First-principles data

| compound | symmetry | case | functional | substitution energy [eV] |
|---|---|---|---|---|
| monoclinic Hf3Ta4NbC8 | P2/m, No. 10 | P dopant on a C site (next to 3 Hf, 1 Nb and 2 Ta), sublattice concentration 1/16 | r2SCAN meta-GGA | 1.8 |